First-principles data

## rhombohedral N$_{2}$SiZn in R3m, #160
GGA-PBEsol results
electron band mass: 0.22 m_0

## tetragonal MgMoO$_{4}$ in I4$_{1}$/amd, #141
LDA results
electron band mass: 1.50 m_0

## rhombohedral O$_{3}$Sc$_{2}$ in R$\bar{3}$c, #167, under an applied pressure of 2 GPa
r²SCAN results
electron band mass: 1.67 m_0

## HgBe3S2Se2 in Pmm2, +1% biaxial strain in the (010) plane
r²SCAN+SOC results
electron band mass: 0.29 m_0

## MgCdZn2S4 in P3m1, -0.75% uniaxial strain along [11-20]
GGA-PBE results
electron band mass: 0.18 m_0

## monoclinic AlInS$_{3}$ in Cm, #8
PBE+D3(BJ) results
electron band mass: 0.41 m_0

## MgLaScO4 in I4mm
AM05 results
electron band mass: 0.63 m_0

## SiGe3O8 in C2, -0.8% biaxial strain in the (010) plane
GLLB-SC results
electron band mass: 0.58 m_0